Formula; Space group; Method; Vibrational free energy (50 K) [meV/atom]; Vibrational free energy (100 K) [meV/atom]; Vibrational free energy (200 K) [meV/atom]; Vibrational free energy (298 K) [meV/atom]; Vibrational free energy (600 K) [meV/atom]; Vibrational free energy (1000 K) [meV/atom]
tetragonal Nb4CoNi; I422, tetragonal; DFT-r2SCAN; 33; 30; 13; -14; -141; -368